Calculated properties

[r2SCAN+rVV10] a-Ta2O5 with an OH site density of 4.7 sites/nm², reaction Ru(tmm)(CO)3 → Ru(tmm)(CO)2* + CO (Ru(tmm)(CO)3 = tricarbonyl(trimethylenemethane)ruthenium) at a full inhibitor layer of trimethoxy(propyl)silane (bound by Si(nPr)(OMe)3 + H* → SiC5H13O2* + CH4O; 1.6 per nm²), less one molecule per cell,, 1.27 nm² cell (remark: not checked against measurements; one patch of a glass that a learned potential made; the slab has a lower form): E(adsorbed products) − E(separated reactants) = 0.59 eV, reaction energy between isolated reactants and isolated products = 0.81 eV
[r2SCAN+rVV10//rev-vdW-DF2] decomposition of surface-bound W(CH2)(CH3) to surface-bound W(CH3) and CH2 on silicon-terminated tetragonal WSi2(112) (remark: the same calculation in rev-vdW-DF2 missed its lab check): energy barrier for the surface reaction from the adsorbed initial state = 1.39 eV
[r²SCAN] (La, Al)-codoped HfO2 in the antipolar Pbca structure (3.12% and 3.12% cation substitution, respectively, with compensating vacancies at 1.56% of O sites), stress-free, one quasi-random Hf30LaAlO63 cell (remark: not checked against measurements): energy relative to the polar o-phase (Pca2_1) = -17.3 meV per formula unit
[r²SCAN] Ru (space group P63/mmc), under a constant hydrostatic pressure of 4 GPa, in tension along [0001], other stresses relaxed, stress and strain counted from the hydrostatic state: minimum eigenvalue of the acoustic tensor at 5% tensile strain = 150.5 GPa, minimum eigenvalue of the acoustic tensor at 7.5% tensile strain = 126.0 GPa
[GGA-PBEsol] Cu (copper) (space group Fm-3m, cubic), substitutional phosphorus dopant (remark: not checked against measurements): defect formation energy relative to the lowest-energy P site = 0.00 eV
[HSE06 on r2SCAN+rVV10 geometries] N-doped tetragonal (P42/nmc) Hf0.5Zr0.5O2 with N on 3.12% of anion sites and charge-compensating O vacancies on 1.56% of O sites, clamped to the polar phase's (001) plane at 0% biaxial strain, in its own lowest orientation, one quasi-random Hf16Zr16O61N2 cell (remark: not checked against measurements; the tetragonal cell is distorted, and is tetragonal only on average): computed E_g (counting any defect levels) = 5.2 eV
[harmonic transition-state theory on rev-vdW-DF2] reaction Al(MeCp)(CH3)* → Al(MeCp)* + CH3* on Al/Sc-terminated Al3Sc(111) (remark: this method missed its lab check on barriers): decadic logarithm of the forward rate coefficient in s⁻¹ at 200 °C = 5.8, decadic logarithm of the forward rate coefficient in s⁻¹ at 300 °C = 7.0, decadic logarithm of the forward rate coefficient in s⁻¹ at 400 °C = 7.9, log10 of the backward rate constant in site⁻¹ s⁻¹ at 300 °C and unit coverages = 5.9
[harmonic transition-state theory on RPBE//rev-vdW-DF2] *SiHI3 → *SiI3 + *H on CoSi2(111) (Si-terminated) (remark: the saddle is mainly another motion than the bond's breaking): log10 of the backward rate constant in site⁻¹ s⁻¹ at 300 °C and unit coverages = 1.0, log₁₀ of the surface reaction probability per collision from the gas phase at 300 °C = -11.1
[GGA-PBEsol] monoclinic P21/c Hf0.5Zr0.5O2 co-doped with Mg (3.12%) and W (3.12%) on the cation sublattice, stress-free, one quasi-random Hf15Zr15MgWO64 cell (remark: not checked against measurements): computed E_g (counting any defect levels) = 2.3 eV
[LAK + Landauer transport] (33-61) TB in MoP (WC structure) (remark: the same calculation in r2SCAN missed its lab check on pure metals' clean boundaries): RA product = 2.77 fΩ m², average probability of electron reflection = 62.0 %, Landauer–Büttiker conductance per unit area = 0.2240 ×10¹⁵ S/m²
[rev-vdW-DF2] solid Al(acac)3, molecular crystal, space group P21/c, 4 formula units per primitive cell: average Al–O bond length = 1.897 Å, minimum intermolecular O–H distance = 2.33 Å, minimum intermolecular H–H distance = 2.15 Å, minimum intermolecular C–C distance = 3.35 Å, minimum intermolecular Al–C distance = 4.32 Å
[ωB97M-V//ωB97X-D3(BJ)] gas-phase pre-insertion complex of NbBr5 and SiF2 leading to Nb(SiBrF2)Br4, singlet (remark: not checked against measurements): enthalpy relative to the separated reactants at 298 K = -35.4 kJ/mol
[PBEsol + Boltzmann transport] Al-terminated CsCl-type NiAl(111) with one adsorbed F atom per cell, 128 Å² surface cell (remark: the same calculation in r2SCAN missed its lab check on pure metals): diffuse scattering fraction 1 - p (0 for specular scattering) = 0.726, (ρ − ρ_bulk)·d per surface of a thick film = 11.37 μΩ cm nm, per-defect diffuse scattering cross section = -5.0 Å², ρt (defective) − ρt (clean), scaled to an areal defect density of 1 nm⁻² = -0.77 μΩ cm nm
[HSE] 4H-SiC (space group P63mc), Zn on Si's site, 4H polytype, charge +1, spin 3/2, on the hexagonal site of Si, about C3v symmetry, nucleus: C with 3 Si at 1.87 Å and 1 Zn at 2.08 Å, with the most spin, mean of 4 alike: ¹³C Fermi contact term a = 11.6 MHz, anisotropic ¹³C HFC A_aniso (A∥ = A_iso + 2A_aniso) = 12.5 MHz, Voronoi spin population of the atom = 0.433 electrons, s contribution to the site's PAW-sphere spin magnetisation = 0.013 electrons, integrated p spin density inside the atomic PAW sphere = 0.239 electrons
[B3LYP-D4/C-PCM] transition state 3 in the aqueous-phase Si–N scission of the SiCN model cluster Si(NH2)3-NHSi(CH3)3 by H3PO4, 3 further explicit waters, etchant at 1 mol/L, associative path; at this point: H transfer: Si–N distance to the leaving group = 1.983 Å, absolute value of the imaginary frequency = 666 cm^-1
[r2SCAN on PBEsol geometries] Ti (titanium) (space group P63/mmc, hexagonal), B atoms dispersed at random in the lattice interstices, 12.0 per 100 lattice sites (remark: the lattice partly rebuilt itself on relaxing; a cell changed shape, which a film might not allow): approx. Ti share of PDOS(E_F) = 99 %, approx. B share of PDOS(E_F) = 1 %
[DFT-LDA] polar Pca2₁ phase of HfO2 with 6.25 cat.% Gd and 6.25 cat.% Nb, stress-free, one quasi-random Hf28Gd2Nb2O64 cell (remark: not checked against measurements): average ion-clamped dielectric constant ε_∞ = 5.27
[r2SCAN-D4//ωB97X-D3(BJ)] gas-phase dissociative electron attachment e⁻ + iPr-amd → CH3CNCH(CH3)2 + NiPr⁻, parent molecule: the neutral radical of the N,N'-diisopropylacetamidinato ligand (remark: not checked against measurements): thermodynamic threshold (T = 0 K) = 3.04 eV
[RPBE//rev-vdW-DF2] reaction Mo((CH3)3CNH2)((CH3)3CN)N* → Mo((CH3)3CN)N* + (CH3)3CNH2* on Mo/N-terminated β-Mo2N(001): energy barrier for the surface reaction from the adsorbed initial state = 0.99 eV
[ωB97X-D3(BJ)] gaseous C2F4⁻, doublet, anion of: tetrafluoroethylene (remark: the ion is at best metastable): carbon–fluorine bond length = 1.389 Å, internuclear separation R(C–C) = 1.475 Å
[HSE06 on r2SCAN geometries] an extra Ru atom in amorphous La2Si2O7, mean over cells' lowest sites (remark: not checked against measurements; a learned potential made the glass): trap level E_t − E_v (+4/+3) = 1.61 eV, trap level E_t − E_v (+3/+2) = 2.31 eV, trap level E_t − E_v (+2/+1) = 3.33 eV, trap level E_t − E_v (+1/0) = 3.70 eV, trap level E_t − E_v (0/-1) = 4.43 eV
[r2SCAN+rVV10] β-Si3N4(0001) with 6.0 NH2 and 6.0 NH per nm², band of the Si-N stretch of NH2 bonded to Si (mixed with the motion of the slab's own bonds; 2 modes per cell) at the reacting site after the step N-H* + MoCl5 → N-MoCl4* + HCl, 1.5 nm² cell (remark: not checked against measurements; the product may have lower forms): I_IR per cell (E ⊥ surface) = 17 km/mol
[HSE06 on r2SCAN+rVV10 geometries] C-alloyed polar Pca2₁ Hf0.5Zr0.5O2 with C on 3.12% of cation sites, stress-free, one quasi-random Zr16Hf15CO64 cell, uniform polarization reversal with the polar and spacer layers swapping roles (remark: not checked against measurements): activation barrier for ferroelectric switching = 74.6 meV per formula unit
[transition-state theory on r2SCAN+rVV10] bare tungsten(110), reaction Hf(NMe2)4 → C8H23HfN4* + H* (by C-H scission; Hf(NMe2)4 = tetrakis(dimethylamido)hafnium) at a full inhibitor layer of (diethylamino)trimethylsilane (bound by SiMe3(NEt2) → SiC7H18N* + ½ H2; 2.0 per nm²), 1.48 nm² cell, gas at 10 Pa (remark: not checked against measurements; an unconfirmed saddle; the inhibitors move aside, over an unknown barrier; with estimated vibrations): Arrhenius activation energy of the surface reaction starting from the adsorbed state at 250 °C = 1.29 eV, log10(ν / s⁻¹) of the reaction out of the adsorbed state at 250 °C = 8.5, log10 of the rate constant from the adsorbed state in s⁻¹ at 250 °C = -4.0, log10 of the backward rate constant (s⁻¹) at 250 °C = 5.1, log10 of the probability of reaction per gas-surface collision at 250 °C = -16.0